Simulation summary

CH2N_ads → CH2_ads + N_ads on aluminum-terminated Ni2Al3(10-11) by r2SCAN+rVV10//rev-vdW-DF2 (remark: not checked against measurements) -> ΔE_r (each adsorbed species calculated separately) -1.33 eV
As2Se3 (C2/m, monoclinic), Pb substituting for As (Pb_As), at the 4i position with 3 Se nearest neighbours at 2.47 Å on average by DD-RSH-CAM -> minimum Pb–Se interatomic distance in charge state -1 2.84 Å, Δr(Pb) from the lattice site, q = -1 0.46 Å
gas-phase ligand-exchange reaction Mo(CH2CHCH2)4 + SiH2Cl2 → Mo(CH2CHCH2)3Cl + SiH2ClCH2CHCH2 by ωB97X-D3(BJ) -> activation entropy ΔS‡ at 298 K and 1 bar for the singlet pathway from isolated reactants -159.0 J/(mol K), ΔE_ZPE (singlet TS minus separated reactants) -0.8 kJ/mol
α-quartz SiO2, Ag substituting for Si (Ag_Si), net magnetization 0 μB (q = -1), 1 μB (q = -2) by DD-r2SCAN (remark: a lower electronic state was found; such values missed their lab check) -> vertical emission energy for recombination of a conduction band electron with the defect in charge state -1 2.82 eV, vertical defect-to-conduction-band transition energy, initial charge -2 6.09 eV, vertical transition energy for radiative hole capture, initial charge state -2 4.49 eV, vertical photoionization energy for hole emission from charge state -1 7.76 eV
baddeleyite (ZrO2), Sr–H complex (Sr_Zr–H_i), lowest-energy configuration for each charge state by DD-r2SCAN (remark: the pair may not be bound; not checked against measurements) -> lowest of the three principal elastic dipole components, charge -3, Fermi level pinned to the VBM (positive = lattice dilation) 16.3 eV, middle of the three eigenvalues of the elastic dipole P, charge state q = -3, Fermi level pinned at the VBM, P > 0 for expansion 18.1 eV, highest principal component of the elastic dipole tensor, P_max (charge state -3, Fermi level at the valence band maximum, positive for expansion of the host) 30.0 eV
C2H4 adsorbed on Si(111), with one Cl on each top Si atom, coverage 0.87 per nm², intact by ωB97M-V//r2SCAN+rVV10 (remark: not checked against measurements) -> adsorption energy, defined as E(adsorbate/surface) − E(surface) − E(free adsorbate) -0.17 eV
β-phase Si3N4 (0001) surface with areal densities of 6.0 NH2/nm² and 6.0 NH/nm², band of the Si-N stretch of NH2 bonded to Si (3 modes per cell) at the reacting site before the step N-H* + SiPh(OMe)3 → N-SiPh(OMe)2* + MeOH, in-plane cell area of 1.5 nm² by r2SCAN+rVV10 -> average length of the bonds undergoing the stretching vibration 1.728 Å, longitudinal interatomic force constant (Cartesian IFC) of the bond 20.2 eV/Å²
atomic H adsorbed on Ru(10-15) precovered with 2.4 Me-amd per nm², 1.69 nm² cell, Me-amd: N,N'-dimethylacetamidinate by optB88-vdW//rev-vdW-DF2 (remark: the same calculation in rev-vdW-DF2 missed its lab check on clean surfaces) -> formation energy E_f with respect to gaseous H2 -0.53 eV
SiC (F-43m, cubic), interstitial boron at the 90° Shockley partial with an silicon core, Burgers vector 1/6⟨112⟩, line along ⟨110⟩, glide plane (111), core structure: glide set, with the double-period reconstruction, one defect per 12.3 Å of line by r²SCAN (remark: this method missed its lab check in Si) -> dislocation binding energy for a Fermi level 0.52 eV above the valence band maximum, positive if attractive 2.29 eV, dislocation binding energy for a Fermi level 1.72 eV above the valence band maximum, positive if attractive 3.74 eV
InGaZnO4 (P2/m, monoclinic), Mn substituting for Ga (Mn_Ga), Ga and Zn ordered in rows, charge -1, spin 5/2, about Cs symmetry, nucleus: Zn with 4 O at 1.93 to 2.01 Å, 3.33 Å from the atom with the most spin, mean of 2 alike by HSE (remark: the isotropic part lacks core polarization) -> isotropic part of the zinc-67 hyperfine coupling 0.97 MHz, ⁶⁷Zn dipolar hyperfine coupling T (A∥ = a_iso + 2T) 0.13 MHz
Nb (Im-3m, cubic), under (112)[11-1] shear, all other stress components relaxed by r²SCAN (remark: the structure may change to another form before the highest stress; past the first instability in r2SCAN) -> minimum Nb–Nb distance at maximum stress among atoms that are neighbors in the unstrained crystal 2.74 Å, largest separation of initially neighboring niobium atoms at the highest stress reached 3.66 Å
one adsorbed Pt atom on a (100)-oriented Cu substrate compressed by 3% along both in-plane directions by transition-state theory on RPBE with r2SCAN+rVV10's prefactor (remark: not checked against measurements) -> rate constant k_hop(25 °C) per path, easiest direction 0.034 s⁻¹, rate constant k_hop(100 °C) per path, easiest direction 21 s⁻¹, rate constant k_hop(250 °C) per path, easiest direction 31000 s⁻¹, rate constant k_hop(400 °C) per path, easiest direction 1.8e+06 s⁻¹
HfO2 (Pca21, orthorhombic), Mg substituting for Hf (Mg_Hf), net magnetization 1 μB (q = -1), 0 μB (q = -2) by DD-r2SCAN (remark: one charge is never the lowest (negative U); the carrier changes its orbital on the way; from an extrapolated curve; such barriers missed their lab check, and real ones can be far lower) -> classical thermal barrier for hole capture from the 1D configuration-coordinate model, starting charge state -2 0.01 eV
HF attack on a Ge(OH)3-OSiH3 cluster representing oxidized SiGe with Ge–O bond rupture in aqueous medium, with 6 extra explicit water molecules and 1 M etchant, via an associative route by ωB97M-V/SMD//B3LYP-D4 (remark: this method missed its lab check) -> Gibbs free energy barrier at 25 °C (largest rise from the reactants or any preceding minimum) 36.8 kJ/mol, log₁₀(k_TST/s⁻¹) per bond (25 °C, [etchant] = 1 M) 6.3, log_10 of the per-bond second-order Eyring rate constant (M⁻¹ s⁻¹) at 25 °C in the dilute limit 6.3
Al-substituted polar orthorhombic HfO2 with Al on 12.5% of cation sites and 3.12% of the O sites vacant to compensate it, (111) film, -2% biaxial strain, Hf28Al4O62 SQS cell, homogeneous polarization switching with polar and spacer layers interchanged by LDA (remark: the same calculation in r2SCAN+rVV10 missed its lab check; a more distorted form of the stress-free polar phase is lower; probably an upper bound; real films switch at far lower fields) -> E_c,int from the path's maximum slope, forward direction 5.8 MV/cm, intrinsic coercive field from max. dE/dP along the path, backward switching 8.2 MV/cm
γ-InSe (R3m) doped with As on 2% of the Se sites (3.4×10²⁰ cm⁻³), bulk layered crystal, periodic neutral dopants, site beside 3 In (lower half of its layer, along z), undoped r2SCAN+rVV10 lattice, site symmetry 3m, no SOC by LAK on r2SCAN+rVV10 geometries (remark: not checked against measurements; another form is close in energy, and other methods may prefer it) -> VBM energy of the doped crystal relative to the pristine VBM, after alignment at the host cores 0.104 eV, spectral weight retained by the valence band edge 90 %, VBM weight on As 7.0 %, change in CBM energy due to doping, with the host atom cores as reference 0.038 eV, conduction-band-edge spectral weight after doping 99 %, As character at the bottom of the conduction band 0.8 %
reaction Al(hfac)(CH3)* → Al(CH3)* + hfac* on Al/Cu-terminated η2-CuAl(001) (axes b < c < a), hfac: hexafluoroacetylacetonate by rev-vdW-DF2 (remark: this method missed its lab check; a lower path, on which other bonds change too, may exist) -> E_a from the adsorbed reactant 1.95 eV
perovskite SrZrO3 with 1 La for Sr and 1 Li for Sr in 8 formula units, lowest arrangement found, stress-free, space group Pm, pseudocubic axes a ≤ b ≤ c by PBEsol on r2SCAN+rVV10 geometries (remark: not checked against measurements) -> avg. Li Born effective charge (BEC, aa component) 1.26 e, mean Li BEC along b 1.17 e, average Born effective charge of Li along the c axis 1.05 e, avg. Zr Born effective charge (BEC, aa component) 5.91 e, mean Zr BEC along b 5.86 e, average Born effective charge of Zr along the c axis 5.79 e
the reaction Ru(C6H6)(chd)* → Ru(cyclo[CCHCHCHCHCH])(chd)* + H* on Al-terminated RuAl(100) precovered with 6.2 CH3 per nm², 1.61 nm² cell, chd: 1,3-cyclohexadiene by RPBE//rev-vdW-DF2 (remark: the barrier may be too high, as the path starts above the reactants' lowest state; the reactant is unbound in this method, so this means little) -> E_a from the adsorbed reactant 3.53 eV
adsorbed CH3O on the (100) surface of rhodium, in-plane cell area 1.16 nm² by rev-vdW-DF2 -> work function Φ at 8.6 nm⁻² 3.54 eV, average QTAIM (Bader) charge per adsorbate at 8.6 nm⁻² -0.45 e, work function Φ at 10.3 nm⁻² 3.42 eV, average QTAIM (Bader) charge per adsorbate at 10.3 nm⁻² -0.44 e
post-reaction complex for the gas-phase ligand metathesis AlF3 + SiH(CH3)3 → AlHF2 + SiF(CH3)3, spin multiplicity 1 by PBE0-D3(BJ)//ωB97X-D3(BJ) (remark: not checked against measurements) -> relative enthalpy at 298 K (vs. separated reactants) -74.8 kJ/mol
Al2O3/Al0.25Ga0.75N(0001) interface with a nearby oxygen vacancy, interface 1 between Al0.25Ga0.75N (Ga face, (0001)) and amorphous Al2O3, 3.1 Å into the Al2O3, 3 Al nearest neighbours by HSE (remark: one site in one model; a metastable level; this method missed its lab check) -> vertical trap level above E_V of Al0.25Ga0.75N, charge state +1 → 0 3.85 eV, lattice relaxation energy following the vertical +1 → 0 transition 1.21 eV, vertical trap level above E_V of Al0.25Ga0.75N, charge state 0 → +1 1.19 eV, lattice relaxation energy following the vertical 0 → +1 transition 1.45 eV, ΔQ (+1/0) 2.8 amu^½ Å
amorphous Ga-Zn mixed oxide with a molar Ga-to-Zn ratio of 5:1, O atom (bonded to 2 Ga and 1 Zn; 2.56 Å from the defect) at interstitial H (charge -1; as H on metal; nearest metals Ga at 1.5 Å, Ga at 2.5 Å, Ga at 2.8 Å, Ga at 2.9 Å and Ga at 2.9 Å) by HSE06 on r2SCAN geometries (remark: such values missed their lab check; a learned potential made the glass; usually not the lowest form at this charge; includes a lasting rearrangement of the glass; the sign means little, as η is near 1) -> electric quadrupole coupling constant C_Q of the O-17 nucleus -5.09 MHz
amorphous Ga-Zn oxide (Ga:Zn = 1:2), O atom (bonded to 2 Ga and 2 Zn; 2.79 Å from the defect) at an O vacancy holding one H (charge -1; as H on metal; the missing O was bonded to 2 Ga and 1 Zn; nearest metals Zn at 1.8 Å, Ga at 1.9 Å, Ga at 2.1 Å, Zn at 2.7 Å and Ga at 3.4 Å) by LAK on r2SCAN geometries (remark: such values missed their lab check; a learned potential made the glass; metals trap two of the electrons, and in HSE06 such forms are almost never as stable as charge +1) -> electric quadrupole coupling constant C_Q of the O-17 nucleus 2.16 MHz